Simulation summary

Within HISS, tetragonal AuRu$_2$Y$_3$ (P4/mmm, No. 123) is found to have a density of states within about 0.2 eV of the Fermi level of 0.372 states/eV per atom.
Within HSEsol, monoclinic Cd$_2$IP$_3$ (010) (C2/c, No. 15) (film thickness 4.6 Å) (remark: doubtful: it includes the strain energy of another functional's geometry) is found to have a surface energy of 0.74 J/m2.